[optB88-vdW] rhombohedral Sr2TeBr2 [R-3m], two-dimensional structure, 2 layers: cleavage energy Ecl = 0.22 J/m^2
[r²SCAN] monoclinic Au8Ga2Sb [C2/m]: atomic volume = 18.6 Å³ per atom
[PET-OMat-S (machine-learned potential)] trigonal Ga4AlBP6 [P3m1], neutral antisite Al on the B sublattice, 48-atom cell, from the pure elements: E_form = -2.15 eV
[optPBE-vdW] rhombohedral Co2NiAl [R3m]: electronic density of states near the Fermi level (within about 0.4 eV) = 1.069 states/eV per atom, degree of spin polarisation around EF = -39.64 %, maximum site-projected spin moment = 1.607 μ_B
[HSE] monoclinic ordered Sn0.1875Si0.8125 [Pm], substitutional Ga impurity at the Sn site (site 2 of 3), 1 in 6: calculated electronic gap between occupied and empty levels = 0.000 eV
[rev-vdW-DF2] Zr2N2AtI [C2/c]: formation energy from the elements = -1.59 eV atom⁻¹
[HSE] monoclinic niobium ditelluride, substitutional Au impurity at the Nb site (site 2 of 2), 1 in 9 (remark: doubtful: it includes the strain energy of another functional's geometry): substitution energy = 2.33 eV
[r²SCAN] orthorhombic Mn2Fe3Al3 [Immm], (010) slab, 3.9 Å film: electronic density of states near the Fermi level (within about 0.2 eV) = 0.738 states/eV per atom, degree of spin polarisation around EF = 26.61 %, maximum site-projected spin moment = 2.613 μ_B
[r²SCAN] orthorhombic Ta5NbW6 [Immm], (001) slab, 20.4 Å film: average distance from each atom to its closest neighbor = 2.769 Å, distance between the top and bottom atomic planes of the slab = 18.17 Å, shortest interatomic contact = 2.742 Å
[r²SCAN] cubic NiHg4 [Im-3m], neutral N at an interstitial site, 25-atom cell: max. displacement of host atoms = 0.237 Å
[HSE] La2NbO5 [I4/m], neutral F interstitial, 32-atom cell: calculated electronic gap between occupied and empty levels = 0.000 eV
[WC] triclinic ordered ZnTe0.4S0.2Se0.4 [P1]: conduction-band effective mass = 0.10 mₑ
[HSE] SrMgLaIn [P4mm], (110) surface, 13.9 Å film: calculated band gap = 0.00 eV
[r²SCAN+rVV10] trigonal ZnIr2Sn2 [P-3m1]: calculated band gap = 0.00 eV
[MACE-MPA-0 (machine-learned potential)] tetragonal CoPt5Cu4 [P4/mmm], (110) slab, 7.7 Å film: surface formation energy = 1.78 J/m^2
[rev-vdW-DF2] monoclinic ordered ZrPtTe1.5Se2.5 [Pm]: electronic density of states near the Fermi level (within about 0.4 eV) = 0.258 states/eV per atom